DFT results

Crystal, Symmetry, Method, Average volume per atom [Å^3/atom]
Sc2InGaN4, Pmmm, PET-OMat-S (machine-learned potential), 11.6
tetragonal SrCaSn2O6, No. 123, MACE-MPA-0 (machine-learned potential), 13.7